Computed values

r²SCAN+rVV10 run on IrO2 (110) on an In2Si2O7 (010) substrate (remark: this method failed a lab check: work of separation) finished: ideal work of separation = 1.02 J/m2
r²SCAN+rVV10 run on GaAs (110) on a Bi2Al4O9 (100) substrate, fit 2 finished: ideal work of separation = 0.599 J/m2, shortest nearest-neighbor distance across the interface = 1.83 Å, interface dipole = 1.79 eV
r²SCAN+rVV10 run on Fm-3m NaF(100) on P-421m AgYTe2(100), fit 2 finished: ideal work of separation = 0.127 J/m2, shortest nearest-neighbor distance across the interface = 3.31 Å, interface dipole = -0.207 eV
r²SCAN+rVV10 run on IrO2 (101) on a TiSi2 (001) (Cmcm) substrate finished: ideal work of separation = 3.89 J/m2, shortest nearest-neighbor distance across the interface = 1.69 Å, work function of IrO2 minus that of TiSi2 = 0.890 eV
r²SCAN+rVV10 run on NaCl (100) on a Cu2HgGeS4 (001) substrate finished: ideal work of separation = 0.360 J/m2, shortest nearest-neighbor distance across the interface = 2.63 Å, interface dipole = -0.559 eV
r²SCAN+rVV10 run on MgO (100) on a TmN (100) substrate finished: ideal work of separation = 0.608 J/m2, shortest nearest-neighbor distance across the interface = 2.59 Å, interface dipole = -0.315 eV
r²SCAN+rVV10 run on Fm-3m SrCl2(110) on Pnma ScAlO3(100) finished: ideal work of separation = 1.19 J/m2, shortest nearest-neighbor distance across the interface = 2.46 Å, interface dipole = -0.515 eV
r²SCAN+rVV10 run on Im-3m W(110) on P21/c LaTaO4(100) (remark: this method failed a lab check: work of separation) finished: ideal work of separation = 1.42 J/m2
r²SCAN+rVV10 run on Fm-3m KBr(100) on P-3m1 CaCd2Sb2(10-11) finished: ideal work of separation = 0.334 J/m2, shortest nearest-neighbor distance across the interface = 3.02 Å, interface dipole = -1.26 eV
r²SCAN+rVV10 run on Ti5Si4 (001) on a KBr (100) substrate (remark: this method failed a lab check: work of separation) finished: ideal work of separation = 0.842 J/m2
r²SCAN+rVV10 run on Pt (110) on a Si2CN4 (100) substrate, fit 2 (remark: this method failed a lab check: work of separation) finished: ideal work of separation = 1.72 J/m2
r²SCAN+rVV10 run on Cmcm ScSi(001) on P63mc AlN(10-10) (remark: this method failed a lab check: work of separation) finished: ideal work of separation = 1.70 J/m2